Calculated properties

Q: What does r2SCAN meta-GGA give for orthorhombic Ni4YSi (Cmmm)?
A: The G-modulus is 79 GPa and the Young's modulus of elasticity is 206 GPa.

Q: What does HSE06 with r2SCAN's spin-orbit shift give for a MoSe2/MgAl2Se4 heterobilayer?
A: The calculated band gap E_g of MgAl2Se4 is 2.10 eV and the calculated band gap E_g of MoSe2 is 1.79 eV.

Q: What does r2SCAN+rVV10 with HSE06 band edges give for F-43m NbRuSb (110) covered by I41/amd YPO4 (100)?
A: The E_v(YPO4) - E_v(NbRuSb) is -4.34 eV and the E_c(YPO4) - E_c(NbRuSb) is 2.54 eV.

Q: What does r2SCAN+rVV10 give for P6/mmm YSi2 (11-20) on top of P-1 In4Sn3O12 (001) (remark: this method failed a lab check: work of separation)?
A: The work per unit area to separate the interface into two free surfaces is 1.99 J/m^2.